Calculated properties

Calculations on niobium substituting for uranium in K4BaU3O12 in Im-3m, no. 229 (substituted fraction x = 1/6) with DFT (r2SCAN) yield a net spin magnetic moment per cell of 1 μ_B and a maximum site-projected spin moment of 0.146 μ_B.
With DFT (LDA), we obtain for a neutral S vacancy in BaS in R-3m (under +0.8% of biaxial strain in the (111) plane, 32-atom cell) (remark: doubtful: a missing or small moment may come from starting with too little spin, or none) a net spin magnetic moment per cell of 0.000 μ_B and a maximum site-projected spin moment of 0.000 μ_B.
Calculations on a neutral bismuth vacancy (site 1 of 2) in Ca8AuBi5 in I-4, no. 82 (28-atom simulation cell) with DFT (PBEsol) (remark: doubtful) yield a net spin magnetic moment per cell of 0.245 μ_B and a maximum site-projected spin moment of 0.017 μ_B.
Calculations on magnesium substituting for aluminum (site 3 of 3) in In2Ga2Al3N7 in Cm, no. 8 (substituted fraction x = 1/6) with DFT (r2SCAN) (remark: doubtful: the moment doesn't fit the electron count, so bands are partly filled on this k-mesh) yield a net spin magnetic moment per cell of 0.688 μ_B and a maximum site-projected spin moment of 0.137 μ_B.
With DFT (PBEsol), we obtain for a neutral Mg vacancy (site 3 of 3) in SrMg3SnN4 in Cm (27-atom cell) a net spin magnetic moment per cell of 2 μ_B and a maximum site-projected spin moment of 0.410 μ_B.
Calculations on germanium substituting for gallium in Co7Ga in Fm-3m, no. 225 (substituted fraction x = 1/4) with DFT (PBEsol) (remark: doubtful) yield a net spin magnetic moment per cell of 39.1 μ_B.
With HISS, we obtain for a neutral oxygen interstitial in BaRuPtO6 in P312, no. 149 (27-atom simulation cell) a net spin magnetic moment per cell of 6 μ_B and a maximum site-projected spin moment of 1.857 μ_B.
Calculations on a neutral phosphorus vacancy in AcZn2PN4 in I-42m, no. 121 (32-atom simulation cell) with r2SCAN+D4 yield a net spin magnetic moment per cell of 5 μ_B and a maximum site-projected spin moment of 0.809 μ_B.
With DFT (PBEsol), we obtain for a neutral calcium interstitial in portlandite (CaH2O2) (70-atom simulation cell) (remark: doubtful: the moment doesn't fit the electron count, so bands are partly filled on this k-mesh) a net spin magnetic moment per cell of 0.896 μ_B and a maximum site-projected spin moment of 0.092 μ_B.
With GAM, we obtain for phosphorus substituting for antimony in FrMnSb in P4/nmm, no. 129 (substituted fraction x = 1/8) a net spin magnetic moment per cell of 0.000 μ_B and a maximum site-projected spin moment of 4.192 μ_B.
Calculations on boron substituting for zinc (site 2 of 2) in CdZn2Te3 in C222_1, no. 20 (substituted fraction x = 1/8) with r2SCAN+D3(BJ) (remark: doubtful) yield a net spin magnetic moment per cell of 0.111 μ_B and a maximum site-projected spin moment of 0.031 μ_B.
With N12-SX, we obtain for Ti substituting for V in V2Cl3Br3 in P-62m (25% Ti) a net spin magnetic moment per cell of 7 μ_B and a maximum site-projected spin moment of 1.942 μ_B.
Calculations on neutral argon in an interstitial position in molybdenum(V) fluoride in C2/c, no. 15 (36-atom simulation cell) with rVV10 yield a net spin magnetic moment per cell of 6 μ_B and a maximum site-projected spin moment of 0.979 μ_B.
With DFT (r2SCAN), we obtain for rhenium substituting for gallium in 3R-copper(I) gallium oxide (with 25% rhenium) (remark: doubtful: the moment doesn't fit the electron count, so bands are partly filled on this k-mesh) a net spin magnetic moment per cell of 2.139 μ_B and a maximum site-projected spin moment of 1.328 μ_B.
Calculations on Ca substituting for Ti (3-fold site) in Ti4AlN3 in P63/mmc (3.12% Ca) with DFT (PBEsol) (remark: doubtful: the moment doesn't fit the electron count, so bands are partly filled on this k-mesh) yield a net spin magnetic moment per cell of 0.561 μ_B and a maximum site-projected spin moment of 0.031 μ_B.
With B3PW91, we obtain for a neutral gallium vacancy in In2GaAlN4 in P-42m, no. 111 (32-atom simulation cell) a net spin magnetic moment per cell of 3 μ_B and a maximum site-projected spin moment of 0.470 μ_B.
With DFT (LDA), we obtain for a neutral phosphorus interstitial in In4N3P in Pm, no. 6 (32-atom simulation cell) a net spin magnetic moment per cell of 0.961 μ_B and a maximum site-projected spin moment of 0.219 μ_B.
With r2SCAN+D3(BJ), we obtain for chlorine substituting for selenium (site 1 of 2) in CuSe2Br in P2_1/c, no. 14 (substituted fraction x = 1/16) a net spin magnetic moment per cell of 1 μ_B and a maximum site-projected spin moment of 0.239 μ_B.
With DFT (LDA), we obtain for bismuth substituting for tin in Zn2SnSiN4 in I-4, no. 82 (substituted fraction x = 1/5) a net spin magnetic moment per cell of 0.926 μ_B and a maximum site-projected spin moment of 0.186 μ_B.
With r2SCAN+D3(BJ)-ATM, we obtain for rhenium substituting for germanium in Ag2GeS3 in Cm, no. 8 (substituted fraction x = 1/6) a net spin magnetic moment per cell of 1 μ_B and a maximum site-projected spin moment of 0.503 μ_B.
Calculations on antimony substituting for molybdenum (site 1 of 3) in WMo3SSe7 in Pm, no. 6 (substituted fraction x = 1/12) with rVV10 (remark: doubtful) yield a net spin magnetic moment per cell of 0.096 μ_B and a maximum site-projected spin moment of 0.020 μ_B.
Calculations on a neutral indium vacancy (site 3 of 5) in In5GaP5As in Pmm2, no. 25 (24-atom simulation cell) with DFT (r2SCAN) yield a net spin magnetic moment per cell of 1.075 μ_B and a maximum site-projected spin moment of 0.130 μ_B.
With optPBE-vdW, we obtain for palladium substituting for nickel in Mg3NiO4 in Pm-3m, no. 221 (substituted fraction x = 1/8) a net spin magnetic moment per cell of 0.000 μ_B and a maximum site-projected spin moment of 1.274 μ_B.
With DFT (r2SCAN), we obtain for Ag substituting for V in GdVO4 in I41/amd (1 in 6) a net spin magnetic moment per cell of 44 μ_B and a maximum site-projected spin moment of 6.937 μ_B.